DFT results

formula	symmetry	theory	remark	energy of mixing from CaBi2O6 and CdBi2O6 in the Pmn21 structure [meV/atom]
CaCdBi₄O₁₂	Pm, No. 6	AM05	doubtful: it includes the strain energy of another functional's geometry	-0.148